{"compound": "CoFe5Mn2Hf4", "space_group": "C2/m, No. 12", "method": "MACE-MPA-0 (machine-learned potential)", "bulk elastic modulus [GPa]": 161}
{"compound": "Mo2C", "space_group": "P-31m, No. 162", "system": "hafnium on the molybdenum site (HfMo), 1 out of 18", "method": "r2SCAN meta-GGA", "lattice parameter a [angstrom]": 5.225, "unit-cell edge length c [angstrom]": 4.793, "average distance from the dopant site to its 3 nearest neighbors [angstrom]": 2.201, "relative change in mean atomic volume [%]": 1.273}